Calculated properties

Hf4NbC4N [Cm], dilute Cu solute; PBEsol; E_sol(Cu): 3.26 eV; copper solution energy E_sol at saturation: 3.26 eV; ΔV per Cu atom: 8.6 Å^3; heat of solution at saturation minus that from the element: 0.00 eV
orthorhombic MnAl₆; r²SCAN; density: 3.39 g/cm^3; energy above the convex hull of competing phases: 16 meV atom⁻¹; crystal binding energy relative to isolated atoms: 3.66 eV per atom; DOS(EF): 0.30 per eV per atom; vs expt.: density 3.307 g/cm³ (X-ray)
Ba₂GaSbO₆(311) slab [Fm3̄m, No. 225]; r²SCAN; ionization potential: 4.7 eV
Cs₂CrO₄ [C2/m, No. 12]; r2SCAN+U; magnetic moment: 0.0 μB/atom
Mg₄Zn₃O₇ [I4/mmm, No. 139]; r2SCAN, without spin-orbit coupling, at 300 K; electron density-of-states effective mass: 0.30 m₀; m*_DOS,h: 3.82 m₀
Mo₂RePt₃ [Pmma, No. 51]; PBEsol; atomic volume: 15 Å³ per atom
NaLiCa₂Lu₂Si₂O₈F₄(001) slab [I4₁/acd, No. 142]; r²SCAN; surface energy per unit area: 1.0 J/m2
Mo2BC [Cmcm]; r²SCAN; bulk elastic modulus: 333 GPa
Pt3Rh4Se11S2 [P3]; r2SCAN+rVV10 (remark: the magnetic order is undecided); magnetic moment: 0.0 μB/atom
Sc₂Cr₂C₃ [C2/m, No. 12]; r²SCAN (remark: the magnetic order is undecided); magnetic moment: 0.0 μB/atom
Cs16Rb8La8H4OF42 [P1], (021) surface; r²SCAN; surface energy per unit area: 0.2 J/m2
CuRh2Te4 [C2/m]; PBEsol; ΔEf: -0.3 eV per atom
Y₂Bi₄O₈Te [Cmmm, No. 65]; HSE06 with spin-orbit coupling; calculated E_gap: 0.0 eV
PdSnF₆ [R3̄, No. 148]; r²SCAN; maximum local magnetic moment: 1.46 μB; magnetization: 0.00 T; energy of the lowest non-ferromagnetic order relative to the ferromagnetic state: -5 meV per magnetic atom
Ni12Ga4B [P4/mmm]; PBEsol; magnetic moment: 0.0 μB/atom
TlLaMgTeO6 [P4/nmm]; r2SCAN+rVV10; density: 7.72 g/cm^3; energy above the convex hull of competing phases: -3 meV atom⁻¹; crystal binding energy relative to isolated atoms: 5.06 eV per atom